formula, symmetry, case, method, "distance from the S atom to its nearest neighbour, B (charge +2) [Å]", displacement of the S atom from the lattice site (charge +2) [Å], "distance from the S atom to its nearest neighbour, B (charge 0) [Å]", displacement of the S atom from the lattice site (charge 0) [Å], "distance from the S atom to its nearest neighbour, B (charge -1) [Å]", displacement of the S atom from the lattice site (charge -1) [Å]
B4C, Cm, "S(C), at the 2a Wyckoff position with 6 B nearest neighbours, average distance 1.74 Å", DD-RSH-CAM, 1.84, 0.09, 1.79, 0.63, 1.78, 0.75